First-principles data

1. ordered In0.25Ga0.75P in P-4m2, in the InAl3P4 lattice: r2SCAN+rVV10 (remark: doubtful) me* 0.20 m0
2. C7H5P in Pc, uniaxial strain ∥ [010]: +1%: r2SCAN+D3(BJ) me* 2.11 m0
3. C8H4Cl2N2 in C2/c: HSE06+D3(BJ) me* 3.36 m0
4. Al7As4Sb3 in R3, uniaxial strain ∥ [0001]: +0.8%: LAK me* 0.35 m0
5. AuCdAlTe3 in Cm: hybrid DFT (HSE06) me* 0.09 m0
6. CsCl-type BaO in Pm-3m: AK13 me* 0.55 m0 [observed: BaO (phase not stated): electron mass 0.59 m_e (600 K, Hall mobility)]
7. IrC6N6H3 in P-31m: DFT-PBEsol (remark: doubtful) me* 1.17 m0
8. Cu3BrI2 in Imm2: DFT (r2SCAN) me* 0.19 m0
9. Ca5MgTe5S in Cm, +1.5% isotropic strain within the (100) plane: r2SCAN+rVV10 (remark: doubtful) me* 0.39 m0
10. GaB5N4P2 in P-6m2: r2SCAN+rVV10 (remark: doubtful) me* 0.40 m0
11. As4TeO7 in P-1: r2SCAN+D3(BJ) me* 1.63 m0
12. Ge2H2Cl4 in P21/c: HISS me* 2.20 m0
13. ZnAl4As4S in R3m, -2.4% isotropic strain within the (0001) plane: MS2 me* 0.34 m0
14. ordered Cs1.5Na0.5PdH2 in Amm2: DFT (r2SCAN) me* 0.36 m0
15. Cs2NaNF6 in Fm-3m: DFT-PBEsol me* 1.51 m0
16. Ba2CuGe2O7 in P-421m: DFT (r2SCAN) (remark: doubtful) me* 2.06 m0
17. ordered Ga0.8Al0.2As in I-4, +0.5% isotropic strain within the (001) plane: DFT-PBEsol me* 0.04 m0
18. C9Fe3O9Te2 in P-1: rVV10 (remark: doubtful) me* 4.57 m0
19. Fr2KI3 in P-3m1, ordered, space group P3m1, 33% unlike pairs: DFT (r2SCAN) me* 0.34 m0
20. KCN in R3m, under 5 GPa pressure: DFT-PBEsol me* 0.78 m0
21. BiNbO4 in Cmc21, +1% uniaxial strain along [010]: DFT (r2SCAN) (remark: doubtful: the result may have an error that comes from the set-up or the analysis) me* 0.97 m0
22. Rb2CaMgSb2 in P-4m2, +1% [001] uniaxial strain, lateral dimensions fixed: hybrid DFT (HSE06) me* 0.17 m0
23. AcInOS2 in P4/nmm: DFT-PBEsol me* 1.47 m0
24. Bi2O3 in P-421c: DFT-PBEsol me* 0.29 m0